According to r²SCAN with HSE06 band edges, the ruthenium/diamond(110) interface (remark: this method failed its lab check) has an electron barrier of 4.24 eV and a hole barrier of 1.06 eV.
At the r²SCAN level, the hafnium oxide/crystalline Mo₃Ti interface (remark: a learned potential made the glass; this method failed its lab check) shows an effective work function of 3.878 eV.
At the r²SCAN+rVV10 level, a film of tetragonal AlGaAs₂(100) [zincblende (110)] on tetragonal cadmium tin phosphide (110) (remark: not checked against measurements) shows a valence offset (film less substrate) of 0.03 eV and a conduction offset (film less substrate) of 0.57 eV.
According to r²SCAN, the YRh₂/InGaP₂(001) interface has an interface energy of -0.55 J/m².
At the r²SCAN+rVV10 level, Pnma CaZrO3(010) on C2/m Al2O3(100) shows a work of separation of 2.01 J/m², a shortest distance across of 1.91 Å and an interface dipole of -1.06 eV.
According to r²SCAN+rVV10 with HSE06 band edges, Pt(001) on SiO2(110) (rutile structure) has an electron barrier of 4.50 eV. Measurements on Pt on SiO2 (amorphous) find a Schottky barrier for electrons of 4.18 eV (film, 298 K, photoemission).
According to r²SCAN+rVV10, a film of D8m pentavanadium trisilicide (100) on PbFCl-type lanthanum fluorosulfide (001) has a shortest distance across of 2.28 Å and an interface dipole of -0.60 eV.
According to r²SCAN, the molybdenum sesquisulfide/3C-SiC(100) interface has an interface energy of 0.86 J/m².